formula, case, theory, remark, result
the reaction N2O* → NO* + N* on Mo(110) precovered with 2.3 acac per nm², "1.75 nm² cell, acac: acetylacetonate", optB88-vdW//rev-vdW-DF2, "the same calculation in rev-vdW-DF2 missed its lab check on clean surfaces' barriers; the layer rearranges into a higher form than its reference, and a lower one may exist; an adsorbed state may be short-lived; it may split as it lands; the layer has a lower arrangement that the search missed; the barrier may be too high, as the path starts above the reactants' lowest state", barrier height from the adsorbed reactant to the transition state 0.90 eV
the reaction Rh(CH2CHCHCH2)(Cp)* → Rh(Cp)* + CH2CHCHCH2* on Rh(111) precovered with 1.9 (Cp) per nm², 1.57 nm² cell, rev-vdW-DF2, "this method missed its lab check on clean surfaces' barriers; an adsorbate's ring lies on the surface, and has nearly left its metal; an adsorbed state may be short-lived; the barrier may be too high, as the path starts above the reactants' lowest state; DFT didn't follow the whole path", barrier height from the adsorbed reactant to the transition state 1.24 eV
surface reaction Ir(CH2CHCH2)(CO)3_ads → Ir(CH2CCH2)(CO)3_ads + H_ads on Ir(211) with 7.7 × 10¹⁴ cm⁻² of preadsorbed CO, A = 1.82 nm², optB88-vdW//rev-vdW-DF2, the same calculation in rev-vdW-DF2 missed its lab check on clean surfaces' barriers; an adsorbed state may be short-lived; it may split as it lands, barrier height from the adsorbed reactant to the transition state 0.01 eV
*CH3CH2I → *C2H5 + *I on Ru(0001) predosed with oxygen to 9.8 atoms nm⁻², A = 1.02 nm², r2SCAN+rVV10//rev-vdW-DF2, the same calculation in rev-vdW-DF2 missed its lab check on clean surfaces' barriers; a structure isn't fully relaxed, "barrier height from the adsorbed reactant to the transition state 0.55 eV; coverage-induced shift of the transition-state energy from its clean-surface value, both relative to the gas phase 0.61 eV"